First-principles data

rev-vdW-DF2 on r2SCAN+rVV10 geometries gives single Cd atom on freestanding pristine monolayer 1T-HfSe₂ (remark: not checked against measurements; may not be converged) a penetration barrier through the sheet from the landing site of 3.58 eV. r2SCAN+rVV10 predicts that HCl adsorbed on Si(100)-(2×1), with one H on each dimer atom (coverage 0.85 per nm², intact) has a smallest interatomic distance between non-bonded adsorbate H and surface H atoms of 1.80 angstrom and a largest adsorption-induced change in Cl-H bond length of 0.012 angstrom. r2SCAN+rVV10 gives a C atom (in C2H5; bonded to 3 H and C, and to Mo of the surface; one of 2 alike) of the adsorbed product of the step ZnEt* → Zn* + Et* (earlier: ZnEt2 dissociates at its bond to Et) on bare Mo(110) (coverage 0.89 per nm²) (remark: the product may have lower forms) a distance from C to its nearest bonded H neighbour of 1.09 angstrom, a C-H bond length (max) of 1.15 angstrom, a d_C-C of 1.52 angstrom, an adsorbate–surface C–Mo bond length of 2.52 angstrom and a height above the topmost non-hydrogen atom of the adsorbate-free surface of 2.6 angstrom. r2SCAN+rVV10 gives SiMe3(NMe2) adsorbed on bare α-MoO3(010) (coverage 0.77 per nm², intact) (remark: not checked against measurements; the gap nearly closes, so it's sensitive to the cell and method; at best metastable, as a reacted form is lower in r2SCAN+rVV10) a ΔE_ads (negative means binding) of -0.74 eV. r²SCAN gives Hg on Hf's site in monoclinic HfO2 in P21/c (net spin 1 μB at charge -3 and 0 μB at charge -4, in a metastable form at charge -4) (remark: one charge is never the lowest (negative U); one vibration describes it poorly; such values missed their lab check) a Huang–Rhys factor S for relaxation in charge state -3 from the geometry of charge state -4 of 110, an effective vibrational energy ħΩ of the charge -3 state along the -3/-4 configuration coordinate of 14 meV and an effective vibrational energy ħΩ of the charge -4 state along the -3/-4 configuration coordinate of 18 meV. r²SCAN gives the 11 O atoms (those within 4 Å of the defect) at an O vacancy holding one H (charge +1; as H on metal; the missing O was bonded to 1 Ga and 3 Zn; nearest metals Ga at 1.7 Å, Zn at 2.1 Å, Zn at 2.4 Å, Zn at 2.8 Å and Zn at 3.3 Å) in amorphous In-Ga-Zn oxide (In:Ga:Zn = 1:3:6) (remark: not checked against measurements; a learned potential made the glass; without the cell's charged background, about 0.2 eV higher per unit of positive charge) a mean O 1s ΔBE (initial state, same atoms, defective minus defect-free) of 0.15 eV. rev-vdW-DF2 predicts that the band of the antisymmetric P-H stretch of PH2 bonded to P (one mode per cell) at the reacting site after the step PH3(g) + H* → PH2* + H2(g) (at a surface P atom; with one H on each dimer) on H-covered In0.5Ga0.5P(001)-2×2 (1.3 nm² cell) (remark: the product may have lower forms) has a bond length averaged over the stretching bonds of 1.434 angstrom. r2SCAN on PBEsol geometries gives randomly located aluminum vacancy defects (V_Al) in Al₃Hf in I4/mmm (D022 structure, 6.2 per 100 lattice sites, or 8% of the Al sites) a N(EF) of 0.42 states/(eV atom).